When the reaction Ru(C2H5)Cp(CO)2* + O* → Ru(cyclo[CCHCHCHCH])(C2H5)(CO)2* + OH* on Ru(0001) precovered with 7.5 O per nm² (slab cell with a surface area of 1.59 nm²) is calculated with r²SCAN+rVV10//rev-vdW-DF2 (remark: the same calculation in rev-vdW-DF2 missed its lab check on clean surfaces' barriers; an adsorbed state may be short-lived; a lower minimum lies just before the saddle), the E_act vs. separately adsorbed reactants is 0.53 eV. We ran RPBE//rev-vdW-DF2 on the reaction Ti(CH3CH(CH3)O)4* + H* → Ti(CH3CH(CH3)O)3* + CH3CH(CH3)OH* on Al-terminated Al3Ti(110) (remark: the saddle is only one stage's, and another may be higher; DFT didn't follow the whole path) and found that its E_act vs. separately adsorbed reactants is 1.64 eV. We ran r²SCAN+rVV10//rev-vdW-DF2 on the reaction iPr-amd* + NH3* → HiPr-amd* + NH2* on Co(0001) (HiPr-amd: N,N'-diisopropylacetamidine, iPr-amd: N,N'-diisopropylacetamidinate) (remark: the same calculation in rev-vdW-DF2 missed its lab check) and found that its E_act vs. separately adsorbed reactants is 1.04 eV. When *CH3NCHO + *O → *CH3NCO + *OH on Cu(111) is calculated with rev-vdW-DF2 (remark: this method missed its lab check), the E_act vs. separately adsorbed reactants is 1.57 eV. We ran rev-vdW-DF2 on the surface step AlF* + H* → Al* + HF* on a CoAl(110) surface terminated by both Al and Co (remark: this method missed its lab check; the top lies below the separated reactants or products) and found that its E_act vs. separately adsorbed reactants is 2.70 eV. When the elementary step Al(N(CH3)2)3* + TiI4* → Al(N(CH3)2)3I* + TiI3* on γ-TiAl(110) with Al termination is calculated with r²SCAN+rVV10//rev-vdW-DF2 (remark: the same calculation in rev-vdW-DF2 missed its lab check; the energy of spin polarization is rev-vdW-DF2's; an adsorbed state has a lower form, perhaps behind a barrier; the program warned about an electronic state; close to its periodic image, so may depend on the cell's size; a lower minimum lies just before the saddle; the slab's lower magnetic state isn't used; the top lies below the separated reactants or products), the E_act vs. separately adsorbed reactants is -0.69 eV. When the Langmuir–Hinshelwood step Al(CH3)(a) + H(a) → Al(a) + CH4(a) on the (110) face of W is calculated with r²SCAN+rVV10//rev-vdW-DF2 (remark: the same calculation in rev-vdW-DF2 missed its lab check), the E_act vs. separately adsorbed reactants is 2.10 eV. When the elementary step cyclo[CCCH2CHCHCHCH2CH]* + O* -> cyclo[CCCH2CHCHCCH2CH]* + OH* on the Rh(111) surface is calculated with rev-vdW-DF2 (remark: this method missed its lab check), the E_act vs. separately adsorbed reactants is 1.46 eV.